Calculated properties

| compound | space group | system | functional | remark | surface energy [J m⁻²] |
|---|---|---|---|---|---|
| rammelsbergite (NiAs₂) | - | (100) surface, d_slab = 11.8 Å | LDA | doubtful: it includes the strain energy of another functional's geometry | 1.59 |
| LaAlO₃(001) slab | C2/c | d_slab = 11.3 Å | HSE06 | doubtful: it includes the strain energy of another functional's geometry | 0.68 |
| TiPt2Zn2 | C2/m | (110) surface, 9.8 Å film | HSEsol | doubtful: it includes the strain energy of another functional's geometry | 2.35 |
| NiCuAl₂(110) slab | Fm3̄m | d_slab = 8.2 Å | LDA | doubtful: it includes the strain energy of another functional's geometry | 1.60 |